Calculated properties

| formula | space group | system | lab value | method | remark | surface energy [J/m2] |
|---|---|---|---|---|---|---|
| tetragonal WSi<sub>2</sub> | I4/mmm, No. 139 | (001) facet, 7.9 Å film | - | DFT (PBE) | - | 2.42 |
| TaW | Cmmm | (010) surface, 11.4 Å film | - | DFT (PBEsol) | - | 3.00 |
| Al<sub>4</sub>SiO<sub>8</sub> | C2/m, No. 12 | (001) facet, 7.4 Å film | - | rigid-ion Morse (force field) | - | 2.36 |
| PbSn | Pmma, No. 51 | (100) facet, 4.7 Å film | - | SevenNet-l3i5 (machine-learned potential) | - | 0.15 |
| Ga<sub>2</sub>AlPAs<sub>2</sub> | I-4m2, No. 119 | (100) facet, 4.0 Å film | - | DFT (PBE) | doubtful: it includes the strain energy of another functional's geometry | 0.56 |
| TaNbP2 | Pmm2 | (110) surface, 10.5 Å film | - | PET-OMAD-S (machine-learned potential) | - | 2.48 |
| Co | Fm-3m | (111) surface, 12.2 Å film | Co (Fm-3m): mean surface energy = 2.282 J/m² (high temperature, near melting point) | MEAM (force field) | - | 1.92 |
| GeTiO<sub>4</sub> | Cmmm, No. 65 | (100) facet, 6.5 Å film | - | DFT-LDA | doubtful: it includes the strain energy of another functional's geometry | 0.69 |
| CdSnPSb | R3m, No. 160 | (11-20) facet, 6.6 Å film | - | DFT (PBE) | - | 0.46 |
| HfZrO<sub>4</sub> | P2<sub>1</sub>/c, No. 14 | (010) facet, 9.7 Å film | - | DFT (PBEsol) | - | 1.30 |
| Fe<sub>2</sub>CoNi | P4/mmm, No. 123 | (110) facet, 4.0 Å film | - | DFT-LDA | doubtful: the cells may differ in a second way, such as a distortion that only some of them made, so their differences needn't come from the stated change | 2.45 |
| zincblende CdSe | F-43m, No. 216 | (110) facet, 10.9 Å film | - | DFT (PBE) | - | 0.28 |
| B<sub>2</sub>NP | R3m, No. 160 | (11-20) facet, 7.3 Å film | - | PET-MAD-S 1.6 (machine-learned potential) | - | 0.61 |
| Ge<sub>2</sub>STe | Cm, No. 8 | (010) facet, 6.0 Å film | - | DFT-LDA | - | 0.51 |
| Co<sub>3</sub>Ni<sub>2</sub>Si<sub>10</sub> | C2/m, No. 12 | (001) facet, 8.0 Å film | - | PET-OMat-S (machine-learned potential) | - | 1.62 |
| B2 RhAl | Pm-3m, No. 221 | (110) facet, 12.7 Å film | - | WC | doubtful: it includes the strain energy of another functional's geometry | 2.03 |